Simulation summary

According to hybrid DFT (HSE06), a (11-20)-oriented CaLaPTe surface in R3m, No. 160 (6.5 Å slab) has a ⟨d<sub>NN</sub>⟩ of 2.901 angstrom, a distance between the top and bottom atomic planes of the slab of 4.756 angstrom and a shortest interatomic contact of 2.680 angstrom.
At the hybrid DFT (HSE06) level, a (001)-oriented Cs<sub>2</sub>IrOCl<sub>5</sub> surface in Cmcm, No. 63 (4.3 Å slab) shows a ⟨d<sub>NN</sub>⟩ of 2.473 angstrom, a distance between the top and bottom atomic planes of the slab of 3.327 angstrom and a shortest interatomic contact of 1.762 angstrom.
According to DFT (r2SCAN), a (10-10)-oriented Hf<sub>3</sub>Rh<sub>2</sub>PdAl<sub>3</sub> surface in P-62m, No. 189 (18.5 Å slab) has a ⟨d<sub>NN</sub>⟩ of 2.628 angstrom, a distance between the top and bottom atomic planes of the slab of 16.92 angstrom and a shortest interatomic contact of 2.529 angstrom.
According to DFT (r2SCAN), the (010) surface of Nb2C in Pnma (6.1 Å film) has a ⟨d<sub>NN</sub>⟩ of 2.107 angstrom, a distance between the top and bottom atomic planes of the slab of 4.636 angstrom and a shortest interatomic contact of 2.053 angstrom.